Simulation summary

Formula, Symmetry, Case, Theory, Remark, Result, measured
orthorhombic RbLiCl₂ (rubidium lithium chloride), Cmcm, "(100) surface plane, 4.1-Å-thick slab", DFT-HSE06, -, theoretical lowest direct band-gap energy E_dir 5.898 eV, -
Au-Bi compound AuBi, -, "(110) film, roughly 10 Å in thickness, outermost Au sites occupied by Cu", DFT-r2SCAN, doubtful, DOS within ~0.2 eV of EF 0.580 states/eV per atom, -
rhombohedral Zr-Cu-In compound ZrCu₉In₂, R3̄m, "neutral In vacancy (VIn), 36-atom cell, μi = μi(pure element)", DFT-PBEsol, -, energy of formation 1.7 eV, -
orthorhombic cadmium selenate (CdSeO₄), Pmn2₁, "(100) surface plane, 9.9-Å-thick slab", DFT-r2SCAN, -, ionization potential 8.3 eV, -
Ba2Ag, Pnma, "(010) surface, 7.1 Å film", DFT-r2SCAN, -, DOS within ~0.2 eV of EF 1.103 states/eV per atom, -
B1 gallium(III) nitride, -, "(110) surface plane, 13.4-Å-thick slab", HSE12, -, theoretical lowest direct band-gap energy E_dir 1.364 eV, "bulk GaN (hexagonal, P63mc): band gap 3.4 eV"
hexagonal scandium monosulfide (ScS), P6₃/mmc, "In replacing Sc (InSc), 1 out of 16", r²SCAN+rVV10, -, DOS within ~0.4 eV of EF 0.411 states/eV per atom, -
monoclinic Nb₂VCN₂, Pm, "O replacing C (O_C) (site 1 of 2), 1 out of 4", DFT-PBEsol, -, DOS within ~0.4 eV of EF 0.366 states/eV per atom, -
orthorhombic KNi₂Sb₂P₂, Immm, "(100) surface plane, 15.7-Å-thick slab", DFT (LDA), -, DOS within ~0.2 eV of EF 0.472 states/eV per atom, -
hexagonal Ba-Ir-Ga compound BaIrGa₂, P6₃/mmc, "neutral H interstitial (Hᵢ), 32-atom cell, μi = μi(pure element)", PET-OMAD-S (machine-learned potential), -, energy of formation -0.5 eV, -
tetragonal Hg₂GeSiP₄, I4̄, "Te replacing P (TeP), 1 out of 20", r²SCAN+rVV10+SOC, doubtful: it includes the strain energy of another functional's geometry, substitution energy 1.3 eV, -
Ge2SeTe, Pmc21, "sheet, 1 layer", rev-vdW-DF2, -, ionization potential 4.6 eV, -
hexagonal Sc₂Fe₃Si (scandium iron silicide), P6₃/mmc, "(101̄0) surface plane, 8.5-Å-thick slab", DFT-PBEsol, -, net magnetization 0.8 Bohr magnetons per atom, -
tetragonal Sr-Ca-Zn compound SrCa₅Zn₄, P4/mmm, "(110) surface plane, 10.4-Å-thick slab", r²SCAN+rVV10, -, work function 3.0 eV, -
tetragonal SrCoNiP₂ (strontium cobalt nickel phosphide), I4̄m2, -, DFT (LDA), -, DOS within ~0.2 eV of EF 0.835 states/eV per atom; maximum spin magnetic moment on a single atom 0.000 μB, -
triclinic Sb₃Se₂S, P1, -, PET-MAD-S 1.6 (machine-learned potential), doubtful: it includes the strain energy of another functional's geometry, formation enthalpy -0.1 eV/atom, -
SrAl, -, "(10-10) film, about 12 Å thick", DFT-PBEsol, -, work function 2.8 eV, -
orthorhombic Nd-Ni-Al compound Nd₂Ni₂Al, Immm, -, DFT-PBEsol, -, formation enthalpy -0.4 eV/atom, -
monoclinic ZrSe₂Cl₂, C2/m, "sheet, 1L", HSE12, -, electron affinity (EA) 4.0 eV, -
vysotskite (PdS), P42/m, "Mo substituting for Pd (site 3 of 3), 1 in 16", DFT-PBEsol, "doubtful: the moment doesn't fit the electron count, so bands are partly filled on this k-mesh", total magnetic moment per cell 0.820 μB; maximum spin magnetic moment on a single atom 0.418 μB, -
tetragonal Ti-Ir-Cu compound Ti₄IrCu, P4/mmm, -, SevenNet-l3i5 (machine-learned potential), -, bulk modulus K 141 GPa, -
NaLi2AgIn2Ga2S8, C2, -, DFT-PBEsol, -, formation enthalpy -0.8 eV/atom, -
YTaO4, I41md, "(110) surface, 9.8 Å film", DFT-HSE06, -, surface energy per unit area 0.9 J/m^2, -
cubic V-Al-Sn compound V₆AlSn, Pm3̄, "Si replacing Al (Si_Al), 1 out of 4", PET-OMat-S (machine-learned potential), -, substitution energy -1.2 eV, -